Calculated properties

Calculations on an isolated neutral Sr–Pb atom pair (most stable electronic state found, E = 0 for the dissociated atoms) with scalar-relativistic PBE0 (remark: not checked against measurements; lacks spin-orbit coupling, which matters here) yield an interaction energy (1.1 Å apart) of 186.9 eV, an interaction energy (1.2 Å apart) of 125.9 eV, an interaction energy (1.3 Å apart) of 86.29 eV, an interaction energy (1.4 Å apart) of 59.79 eV, an interaction energy (1.5 Å apart) of 41.70 eV and an interaction energy (1.6 Å apart) of 29.19 eV.